Calculations on an O atom (bonded to 1 In and 2 Ga; 3.19 Å from the defect) at an O vacancy (charge +2; the missing O was bonded to 1 In, 2 Ga and 1 Zn; nearest metals Ga at 2.2 Å, Ga at 2.2 Å, In at 2.3 Å, Zn at 2.7 Å and In at 3.3 Å) in InGaZnO4 in the amorphous phase with LAK on r²SCAN geometries (remark: such values missed their lab check; a learned potential made the glass) yield an oxygen-17 quadrupolar coupling C_Q of 4.73 MHz. Calculations on interstitial O in α-quartz SiO2 (space group P3221) (charge +1, spin 1/2, about C1 symmetry, nucleus: Si with 4 O at 1.57 to 1.78 Å, 1.78 Å from the atom with the most spin) with hybrid DFT (HSE06) yield a ∫(ρ↑ − ρ↓) dV over the atom's Voronoi cell of -0.002 electrons, a s contribution to the site's PAW-sphere spin magnetisation of -0.001 electrons and a PAW-sphere p spin population of the atom of -0.003 electrons. Calculations on methoxo(methyl)bis(methylcyclopentadienyl)hafnium adsorbed on a full inhibitor layer of aniline (bound by aniline → C6H6N* + ½ H2; 2.0 per nm²), less one molecule per cell, on clean (110) facet of W (surface cell area 1.48 nm², p = 10 Pa) with transition-state theory on rev-vdW-DF2//r²SCAN+rVV10 (remark: not checked against measurements; with estimated vibrations) yield a log₁₀ of the equilibrium fractional surface coverage of the undissociated molecule at 250 °C, reactions excluded of -1.4. Calculations on Mo on Hf's site in monoclinic HfO2 (space group P21/c) (charge +1, spin 1/2, about C1 symmetry, nucleus: Hf with 7 O at 2.04 to 2.28 Å, 3.4 Å from the atom with the most spin) with DD-PBE0 on HSE06 geometries yield a ∫(ρ↑ − ρ↓) dV over the atom's Voronoi cell of 0.004 electrons. With ωB97M-V//PBE0-D3(BJ), we obtain for the gas-phase reaction ScCl2(SH) → ScCl2 + SH (remark: not checked against measurements) a bond dissociation energy at 298 K (as an enthalpy) of 372.7 kJ mol⁻¹, a reaction Gibbs free energy at 298 K and 1 bar of 331 kJ mol⁻¹, a reaction Gibbs free energy at 500 K and 1 bar of 302 kJ mol⁻¹ and a reaction Gibbs free energy at 700 K and 1 bar of 273 kJ mol⁻¹. Calculations on the bond scission of adsorbed CH3CHCHC that gives CH3CCHC* and H* on nickel (111) with rev-vdW-DF2 (remark: not checked against measurements) yield a reaction energy with each species adsorbed separately of 0.01 eV. Calculations on the reaction P=O + H2O → P(OH)-OH of one molecule with one P=O bond in phosphosilicate glass with one P to eight Si (modelled as Si32P4O74) (at one 1.45 Å bond picked for a low transition state, with the attacked P bonded to 4 O, and the double bond's O to 1 P, before the molecule comes) with r²SCAN+rVV10 (remark: the glass is a bond-switching model) yield a partial charge of the attacked phosphorus from Bader analysis of 3.76 e and a net charge of the double-bond O atom (Bader partitioning) of -1.46 e. Calculations on N2O* decomposition to NO* + N* over Ru(0001) in the presence of coadsorbed ethylcyclopentadienyl (EtCp) at 1.9 nm⁻² (supercell area of 1.59 nm²) with r²SCAN+rVV10//rev-vdW-DF2 (remark: the same calculation in rev-vdW-DF2 missed its lab check on clean surfaces' barriers) yield an Ea from the adsorbed reactant of 0.19 eV, an Ea of the reverse step, with the products adsorbed apart as the reference of 2.03 eV and an apparent activation barrier, referenced to the gas-phase reactant of -1.67 eV. Calculations on an O atom (bonded to B and C; one of 3 alike) of gaseous triisopropoxyborane (B(OiPr)3) (molecule in vacuo) with r²SCAN+rVV10 yield an O-B bond distance of 1.37 Å and an O-C bond distance of 1.44 Å. Calculations on gaseous Hf(SiH3)Cl3 (name: trichloro(silyl)hafnium) with r²SCAN-D4//ωB97X-D3(BJ) (remark: not checked against measurements) yield a vertical ionization energy of 9.51 eV, a first adiabatic ionization energy of 8.82 eV, an EA_v of 1.00 eV, an adiabatic electron affinity (EA_a) of 1.34 eV and an anion VDE of 2.01 eV. Calculations on Zn+Hf co-substituted AlN in the zinc blende structure (cation site fractions: Zn 8.33%, Hf 8.33%) (stress-free, Al40Zn4Hf4N48 SQS supercell, one configuration) with r²SCAN+rVV10 (remark: not checked against measurements) yield an a of 4.430 Å. Calculations on the asymmetric 26.5° grain boundary (7 -12 4)/(-13 -6 2) (Σ19) in fcc Cu with DFT (r2SCAN) (remark: not checked against measurements; may depend on the cell's size) yield a γGB of 1 J m-2. With PBE0-D3(BJ), we obtain for the gas-phase reaction ZrCl3(NHtBu) → ZrCl3(NH2) + Me2C=CH2 (remark: not checked against measurements) a ΔH_rxn at 298 K of 84.9 kJ mol⁻¹ and a reaction entropy change at 298 K, 1 bar of 202 J/(mol K). Calculations on Si-doped polar orthorhombic Hf0.5Zr0.5O2 (Pca2₁) with Si on 6.25% of cation sites (epitaxially strained to the (111) plane of the polar phase at -1% biaxial strain, in its own lowest-energy orientation, single Hf15Zr15Si2O64 SQS) with r²SCAN+rVV10 (remark: not checked against measurements) yield a shortest cell edge in the pseudocubic setting of 4.990 Å, a length of the middle pseudocubic axis of 5.019 Å and a longest pseudocubic lattice parameter of 5.280 Å. Calculations on an O atom (bonded to 4 In; 2.70 Å from the defect) at interstitial H (charge +1; as a hydroxyl; nearest metals Zn at 2.2 Å, Ga at 2.4 Å, In at 2.5 Å, In at 2.8 Å and In at 2.9 Å) in amorphous phase of In-Ga-Zn-O with 5:1:3 cation stoichiometry with DFT (r2SCAN) (remark: not checked against measurements; a learned potential made the glass; without the cell's charged background, about 0.2 eV higher per unit of positive charge; with the core hole its sign may differ) yield an initial-state O 1s binding energy relative to the average for oxygen in the defect-free film of 0.18 eV and an initial-state chemical shift of the O 1s XPS binding energy from the same atom's defect-free value of -0.06 eV. Calculations on the gas-phase dissociative ionization e⁻ + AlHEt → AlH⁺ + C2H5 + 2 e⁻ with r²SCAN-D4//ωB97X-D3(BJ) (remark: not checked against measurements) yield a thermochemical threshold Eth(0 K) of 9.84 eV. Calculations on anatase-type TiO2 with Ti-site co-doping by 1 La and 1 Ta per 16 formula units (most stable of the configurations tested, unstressed, C2 space group, axes in the ideal anatase setting with a ≤ b) with DFT (LDA) (remark: not checked against measurements; includes local shifts around the defects) yield a mean Ti polar displacement ⟨ua⟩ of 0.012 Å, an average polar displacement of Ti along b of 0.012 Å and a mean polar displacement Δ_Ti along c of 0.000 Å. With CCSD(T)//ωB97X-D3(BJ), we obtain for the gas-phase reaction e + FeI3 → FeI2 + I⁺ + 2e (remark: not checked against measurements; a large triples correction; includes a large, rough spin-orbit shift) a thermochemical threshold Eth(0 K) of 11.60 eV. With scalar-relativistic r²SCAN, we obtain for an isolated neutral Ar–Ru atom pair (collision treated classically, repulsive wall only, lowest state found, as a function of relative translational energy) (remark: not checked against measurements) a σMT(E = 100 eV) of 3.87 Å², a σMT(E = 300 eV) of 2.39 Å², a σMT(E = 1000 eV) of 1.27 Å² and a σMT(E = 3000 eV) of 0.620 Å². Calculations on wurtzite AlN with a B cation site fraction of 16.7% and every dopant column along c fully occupied (Al40B8N48 supercell, zero stress, monodomain) with DFT-PBEsol (remark: not checked against measurements) yield an elastic modulus C11 of 415 GPa, an elastic modulus C12 of 148 GPa, an elastic modulus C13 of 121 GPa, an elastic modulus C33 of 363 GPa and an elastic modulus C44 of 128 GPa. With r²SCAN + transition-state theory with a kT/h prefactor, we obtain for a Si dangling bond with two Ge back bonds and one O back bond near the interface between a HfO2/SiO2 stack and Si0.75Ge0.25(001) strained to the Si lattice constant (0.4 Å into the Si0.75Ge0.25 from interface 4, the lower (001) face of Si0.75Ge0.25 against SiO2, total charge 0, reaction: Si-H + HF → Si-F + H2) (remark: one path at one site in one model; the products have a lower arrangement; not checked against measurements) a base-10 logarithm of the reverse rate constant (s⁻¹) including zero-point energy at 125 °C of -18.4 and a base-10 logarithm of the reverse rate constant (s⁻¹) including zero-point energy at 400 °C of -5.4. With rev-vdW-DF2, we obtain for Ti(HN(CH3)2)(NH)* on N–Ti-terminated TiN(100) a net atoms-in-molecules (AIM) charge of the adsorbate of 0.21 e, a ΔΦ (after minus before adsorption) at one adsorbate per 1.07 nm² of -0.75 eV and a top harmonic vibrational frequency of the adsorbed species of 3442 1/cm. Calculations on C substituting for As at an intrinsic stacking fault (ISF) on (111) in GaAs (gallium monoarsenide) (space group F-43m) (charge state -1) with r²SCAN (VASP) (remark: not checked against measurements; uncertain by about 0.005 eV from the potential step across the fault) yield a dopant segregation energy at the site closest to the fault plane, taken from the side of the polar fault with the lower dopant energy, negative values meaning segregation is favored of 0.064 eV and a dopant segregation energy at the most favorable site near the fault, taken from the side of the polar fault with the lower dopant energy, negative values meaning segregation is favored of 0.015 eV. With ωB97M-V//ωB97X-D3(BJ), we obtain for gas-phase ZrOBr fragmenting into ZrO and atomic bromine (remark: not checked against measurements; a ground state's spin is unsure; spin-contaminated) a BDE at 0 K of 4.09 eV.